Formula & Space group & Case & Theory & Remark & Result & experiment \\
\hline
Ru2Ge3 & Pbcn & - & r2SCAN with spin–orbit coupling & The undoped crystal's own electrons and holes change the coefficient by 10 μV/K or more up to 10¹⁸ per cm³ at 600 K and up to 10¹⁹ at 900 K, and the second set's often at heavier doping and lower temperature too. Those values hang on the gap, and on giving electrons and holes the same relaxation time. In the DFT code and without spin-orbit coupling, HSE06 gives these bands a gap of 0.87 eV & undoped carriers of each sign (300 K) 8.5e+14 per cm³; undoped carriers of each sign (600 K) 4.1e+17 per cm³; undoped carriers of each sign (900 K) 4.8e+18 per cm³ & - \\
Li$_{14}$P$_2$O$_3$N$_6$ & P$\bar{3}$ & - & r2SCAN & without LO-TO splitting & highest zone-center phonon frequency 965 cm-1 & - \\
Li$_2$Si & R$\bar{3}$m & - & r2SCAN with spin–orbit coupling & The undoped crystal's own electrons and holes change the coefficient by 10 μV/K or more up to 10²¹ per cm³ at 300 K, up to 10²¹ at 600 K and up to 10²¹ at 900 K, and the second set's often at heavier doping and lower temperature too. Those values, of which some even have their sign reversed, hang on the overlap, and on giving electrons and holes the same relaxation time. r2SCAN can close a real gap. HSE06 gives these bands no gap & undoped Seebeck coefficient (a, 300 K) -2 μV/K; undoped Seebeck coefficient (a, 600 K) -5 μV/K; undoped Seebeck coefficient (a, 900 K) -7 μV/K; undoped Seebeck coefficient (c, 300 K) -5 μV/K; undoped Seebeck coefficient (c, 600 K) -10 μV/K; undoped Seebeck coefficient (c, 900 K) -15 μV/K & - \\
Sr$_3$Al$_2$Ge$_2$ & Immm & electrons in the conduction band & HSE06 with spin–orbit coupling & - & Seebeck coefficient at 900 K (doping 1e+18 per cm³) -6 μV/K; Seebeck coefficient at 900 K (doping 1e+19 per cm³) -6 μV/K; Seebeck coefficient at 900 K (doping 1e+20 per cm³) -6 μV/K; Seebeck coefficient at 900 K (doping 1e+21 per cm³) -4 μV/K & - \\
Zr$_2$NiAs$_2$ & P6$_3$/mmc & - & r2SCAN & - & electron phonon coupling lambda 0.18; three lowest branches share of lambda 27 %; superconducting temperature 0.00 K; superconducting temperature anisotropic 0.00 K; Sommerfeld coefficient with phonon enhancement 2.2 mJ/(K² mol of formula units); states of both spins at Fermi level 0.16 per eV per atom & - \\
ordered Mg$_{0.5}$Hg$_{0.5}$Te & Pmn2$_1$ & - & HSE06 with spin–orbit coupling & - & undoped Seebeck coefficient (a, 600 K) -420 μV/K; undoped Seebeck coefficient (a, 900 K) -287 μV/K; undoped Seebeck coefficient (b, 600 K) -860 μV/K; undoped Seebeck coefficient (b, 900 K) -558 μV/K; undoped Seebeck coefficient (c, 600 K) -667 μV/K; undoped Seebeck coefficient (c, 900 K) -421 μV/K & - \\
AgBi$_2$Se$_3$Cl & P2$_1$/m & - & r2SCAN with spin–orbit coupling & The undoped crystal's own electrons and holes change the coefficient by 10 μV/K or more up to 10¹⁸ per cm³ at 600 K and up to 10¹⁹ at 900 K, and the second set's often at heavier doping and lower temperature too. Those values hang on the gap, and on giving electrons and holes the same relaxation time. r2SCAN usually makes a gap too narrow. HSE06 gives these bands a gap of 0.81 eV & undoped Seebeck coefficient with scattering by density of states (300 K) -813 μV/K; undoped Seebeck coefficient with scattering by density of states (600 K) -385 μV/K; undoped Seebeck coefficient with scattering by density of states (900 K) -227 μV/K & - \\
Li$_3$SbO$_4$ & P2/c & - & r2SCAN & - & mean phonon frequency (Li) 354 cm-1; mean phonon frequency (Sb) 241 cm-1; mean phonon frequency (O) 443 cm-1 & - \\
MgZn$_2$WO$_6$ & R3 & - & r2SCAN & - & rms displacement at 298 K (Mg, c) 0.080 Å; rms displacement at 298 K (Mg, perpendicular to c) 0.071 Å; rms displacement at 298 K (Zn, c) 0.144 Å; rms displacement at 298 K (Zn, perpendicular to c) 0.079 Å; rms displacement at 298 K (W, c) 0.058 Å; rms displacement at 298 K (W, perpendicular to c) 0.061 Å & - \\
Sr(ClO$_3$)$_2$ & Fdd2 & - & r2SCAN & - & powder d 0.28 pm/V; largest d with pump and harmonic polarised alike 0.55 pm/V; Miller ratio 0.074 pm/V & - \\
elpasolite Cs2KScCl6 & Fm-3m & - & r2SCAN+rVV10 & - & nearest neighbours (Sc–Cl) 2.48 Å; nearest neighbours (K–Cl) 2.93 Å; nearest neighbours (Cs–Cl) 3.83 Å & - \\
orthorhombic GdAlO$_3$ & - & - & PBEsol & - & strongest infrared line 425 cm-1; strongest infrared line's intensity 780 km/mol; total infrared intensity 4358 km/mol; highest polar longitudinal frequency 725 cm-1 & - \\
Cs3AsO4 & Pnma & - & r2SCAN & - & mean phonon frequency (Cs) 64 cm-1; mean phonon frequency (As) 312 cm-1; mean phonon frequency (O) 381 cm-1 & - \\
ordered SnSe$_{0.5}$S$_{1.5}$ & Cm & temperature: 600 K & r2SCAN+rVV10 & - & median free path (heat carriers) 25 nm; median speed (heat carriers) 2.8 km/s; median lifetime (heat carriers) 8.9 ps & - \\
NbTe$_4$ & P4/mcc & electrons in the conduction band & r2SCAN with spin–orbit coupling & The undoped crystal's own electrons and holes change the coefficient by 10 μV/K or more up to 10²¹ per cm³ at 300 K, up to 10²¹ at 600 K and up to 10²¹ at 900 K, and the second set's often at heavier doping and lower temperature too. Those values hang on the overlap, and on giving electrons and holes the same relaxation time. r2SCAN can close a real gap. HSE06 gives these bands no gap & Seebeck coefficient at 300 K (doping 1e+18 per cm³) -9 μV/K; Seebeck coefficient at 300 K (doping 1e+19 per cm³) -9 μV/K; Seebeck coefficient at 300 K (doping 1e+20 per cm³) -9 μV/K; Seebeck coefficient at 300 K (doping 1e+21 per cm³) -6 μV/K & - \\
HgC$_4$N$_2$H$_4$Cl$_2$ & C2/m & - & r2SCAN+rVV10 and r2SCAN & - & strongest infrared line 1436 cm-1; strongest infrared line's intensity 295 km/mol; total infrared intensity 1254 km/mol; highest polar longitudinal frequency 3187 cm-1 & - \\
K$_4$BaSi$_3$O$_9$ & Ama2 & - & r2SCAN & - & largest shear thickness coupling k2 2.1 %; largest clamped film e31f 0.31 C/m²; largest harvesting figure 1.4 GPa & - \\
AlCr5Se8 & F-43m & at 300 K & r2SCAN & - & lattice thermal conductivity 9.9 W/(m K); isotopically pure lattice thermal conductivity 10 W/(m K); lattice thermal conductivity in 100 nm grains 4.3 W/(m K); lattice thermal diffusivity 5.5 mm²/s; isochoric heat capacity 1.81 MJ/(m³ K); heat capacity weighted anharmonic linewidth percent of frequency 0.62 & - \\
majindeite (Mg$_2$Mo$_3$O$_8$) & - & - & r2SCAN+U & - & isochoric specific heat at 298 K 0.497 J/(g K) & - \\
HfZr$_2$Pt$_4$Sb$_4$ & I$\bar{4}$2m & - & r2SCAN & - & vibrational free energy (50 K) 26 meV/atom; vibrational free energy (100 K) 21 meV/atom; vibrational free energy (200 K) -1 meV/atom; vibrational free energy (298 K) -34 meV/atom; vibrational free energy (600 K) -180 meV/atom; vibrational free energy (1000 K) -433 meV/atom & - \\
inverse spinel MgGa$_2$O$_4$ & P4$_1$22 & temperature: 300 K & r2SCAN & - & lattice thermal conductivity (a) 27 W/(m K); lattice thermal conductivity (b) 27 W/(m K); lattice thermal conductivity (c) 30 W/(m K) & MgGa2O4 (spinel, Fd-3m): thermal conductivity 16.26 W/(m K) (single crystal, 298 K) \\
Ba$_8$Bi$_4$H$_2$O & I4/mmm & - & r2SCAN+rVV10 & - & energy above hull 6 meV/atom; cohesive energy 3.73 eV/atom; density 6.21 g/cm³; formation energy with spin-orbit coupling -1.348 eV/atom & - \\
KAu(SO$_4$)$_2$ & C2/c & electrons in the conduction band & HSE06 with spin–orbit coupling & The electrons are so heavy that they may hop rather than move in bands, which the calculation assumes & Seebeck coefficient at 600 K (doping 1e+18 per cm³) -786 μV/K; Seebeck coefficient at 600 K (doping 1e+19 per cm³) -587 μV/K; Seebeck coefficient at 600 K (doping 1e+20 per cm³) -388 μV/K; Seebeck coefficient at 600 K (doping 1e+21 per cm³) -185 μV/K & - \\
LaSc$_3$S$_6$ & P2$_1$/m & - & r2SCAN & - & vibrational free energy (50 K) 39 meV/atom; vibrational free energy (100 K) 37 meV/atom; vibrational free energy (200 K) 23 meV/atom; vibrational free energy (298 K) -1 meV/atom; vibrational free energy (600 K) -115 meV/atom; vibrational free energy (1000 K) -327 meV/atom & - \\